First-principles data

La$_2$Ti$_3$O$_9$ [I23]
functional: hybrid DFT (HSE06)
calculated least direct gap: 3.46 eV
calculated band gap with spin-orbit coupling: 3.44 eV

Sr$_2$Ca$_6$Pt [Fm$\bar{3}$m]
functional: DFT (r2SCAN)
mean Bader basin volume (Sr): 36.3 Å³
mean Bader basin volume (Ca): 39.4 Å³
mean Bader basin volume (Pt): 66.7 Å³

YMgIr [P-62m]
functional: DFT (r2SCAN)
interband ε2 (0.5 eV): 34
interband ε2 (0.75 eV): 42
interband ε2 (1 eV): 37
interband ε2 (1.25 eV): 39
interband ε2 (1.5 eV): 32
interband ε2 (2 eV): 23

BaLa$_2$TiO$_5$ [Immm]
functional: r²SCAN+U
shear modulus: 53.5 GPa
Young's modulus: 141 GPa
Poisson ratio: 0.32
density: 6.40 g/cm³
hydrostatic bulk modulus: 126 GPa
universal anisotropy index: 0.50

Ba$_3$Sr$_6$Ca [P2$_1$/m]
functional: DFT (r2SCAN)
states at the Fermi level per eV per atom of its element (Ba 5d): 0.41
states at the Fermi level per eV per atom of its element (Sr 4d): 0.38
states at the Fermi level per eV per atom of its element (Ca 3d): 0.29

ScZnSi [P6$_3$/mmc]
functional: DFT (r2SCAN)
permittivity at 633 nm (ε1): 2.7
permittivity at 633 nm (ε2): 20

low carnegieite (NaAlSiO$_4$)
functional: DFT (r2SCAN)
gap slope with pressure: 87.1 meV/GPa
calculated gap slope with log volume: -5.24 eV
calculated least direct gap slope with log volume: -5.24 eV
hydrostatic bulk modulus: 60.2 GPa
expt.: NaAlSiO4 (calcium ferrite type, Pnma): bulk modulus 220 GPa

Na$_3$Mn$_2$SbS$_6$ [C2/m]
functional: DFT (r2SCAN)
energy above hull: 39 meV/atom
cohesive energy: 3.49 eV/atom
density: 3.41 g/cm³
formation energy with spin-orbit coupling: -0.992 eV/atom

defect chalcopyrite HgAl$_2$Se$_4$ [I$\bar{4}$]
functional: DFT (r2SCAN)
shear modulus: 21.1 GPa
Young's modulus: 53.4 GPa
Poisson ratio: 0.27
density: 5.19 g/cm³
hydrostatic bulk modulus: 38.2 GPa
universal anisotropy index: 0.95
expt.: bulk modulus 66 GPa (defect chalcopyrite, second-order Birch-Murnaghan fit, high-pressure X-ray diffraction); HgAl2Se4 (spinel, Fd-3m): density 6.06 g/cm³ (metastable high-pressure phase, X-ray density)

CrFeAs [P$\bar{6}$2m]
functional: DFT (r2SCAN)
states at the Fermi level: 0.70 per eV per atom

Ag$_2$Cd$_3$Cl$_8$ [C2/m]
functional: r²SCAN+rVV10
electron density of states mass: 0.34 m_e
effective density of conduction states at 300 K: 5.1e+18 per cm³
distance to the next conduction band: 1.44 eV
hole mass: 6.0 m_e
hole density of states mass: 14 m_e
effective density of valence states at 300 K: 1.3e+21 per cm³

Nb$_2$Rh$_3$Pt [Cmmm]
functional: DFT (r2SCAN)
field gradient Vzz (Nb): -1.84 ×10²¹ V/m²
field gradient's asymmetry (Nb): 0.26
quadrupole coupling size (Nb): 14.2 MHz
highest NQR line (Nb): 2.36 MHz